Computed values

phonons alone in PBEsol, at 300 K gives tetragonal KRuAs in P4/nmm, No. 129 an electron MFP at 300 K of 12.1 nm.
phonons alone in r2SCAN, at 300 K predicts that trigonal La2CF in P-3m1, No. 164 has an electron MFP at 300 K of 2.5 nm.
phonons alone in PBEsol, at 300 K gives rhombohedral Ca2MgAg3 in R-3m, No. 166 an electron MFP at 300 K of 14.1 nm.
phonons alone in PBEsol, at 300 K gives orthorhombic KBa3Ge4 in Pmm2, No. 25 an electron MFP at 300 K of 4.4 nm.
phonons alone in PBEsol, at 300 K gives tetragonal LiZr2GaAl4 in P4/mmm, No. 123 an electron MFP at 300 K of 21.1 nm.
phonons alone in PBEsol, at 300 K gives tetragonal YRu2P2 in I4/mmm, No. 139 an electron MFP at 300 K of 9.7 nm.
phonons alone in PBEsol, at 300 K predicts that tetragonal LaNi2P2 in I4/mmm, No. 139 has an electron MFP at 300 K of 7.8 nm.
phonons alone in PBEsol, at 300 K gives trigonal YbAl2Ge2 in P-3m1, No. 164 an electron MFP at 300 K of 18.6 nm.
phonons alone in PBEsol, at 300 K gives rhombohedral Th2GeP in R-3m, No. 166 an electron MFP at 300 K of 8.2 nm.
phonons alone in PBEsol, at 300 K predicts that orthorhombic LiIr3 in Imm2, No. 44 has an electron MFP at 300 K of 5.8 nm.
phonons alone in PBEsol, at 300 K gives hexagonal CaSn2 in P63mc, No. 186 an electron MFP at 300 K of 24.1 nm.
phonons alone in PBEsol, at 300 K predicts that tetragonal LaTcSi in P4/nmm, No. 129 has an electron MFP at 300 K of 3.4 nm.